First-principles data

Calculations on BaRh3Si2 (space group P6/mmm) with r2SCAN yield a reflectivity (450 nm) of 48 %, a reflectivity (550 nm) of 58 %, a reflectivity (633 nm) of 58 % and a reflectivity (650 nm) of 57 %.
With r2SCAN, we obtain for GaRhCoNb (space group F-43m, no. 216) a reflectivity (450 nm) of 55 %, a reflectivity (550 nm) of 57 %, a reflectivity (633 nm) of 53 % and a reflectivity (650 nm) of 52 %.
Calculations on SnAlZn2Rh4 (space group P4/mmm, no. 123) with r2SCAN yield a reflectivity (450 nm) of 48 %, a reflectivity (550 nm) of 52 %, a reflectivity (633 nm) of 50 % and a reflectivity (650 nm) of 50 %.
With r2SCAN, we obtain for Mg2CaGe2 (space group P4/nmm, no. 129) a reflectivity (450 nm) of 54 %, a reflectivity (550 nm) of 44 %, a reflectivity (633 nm) of 36 % and a reflectivity (650 nm) of 35 %.
With r2SCAN, we obtain for ZnAg2Pd (space group P4/mmm, no. 123) a reflectivity (450 nm) of 54 %, a reflectivity (550 nm) of 64 %, a reflectivity (633 nm) of 68 % and a reflectivity (650 nm) of 68 %.
With r2SCAN+rVV10, we obtain for rock-salt scandium bismuthide a reflectivity (450 nm) of 48 %, a reflectivity (550 nm) of 47 %, a reflectivity (633 nm) of 47 % and a reflectivity (650 nm) of 47 %.
With r2SCAN, we obtain for MoW2Ta8 (space group C2/m, no. 12) a reflectivity (450 nm) of 49 %, a reflectivity (550 nm) of 51 %, a reflectivity (633 nm) of 52 % and a reflectivity (650 nm) of 52 %.
Calculations on Nb2AuTe4 (space group P3m1, no. 156) with r2SCAN+rVV10 yield a reflectivity (450 nm) of 38 %, a reflectivity (550 nm) of 44 %, a reflectivity (633 nm) of 44 % and a reflectivity (650 nm) of 43 %.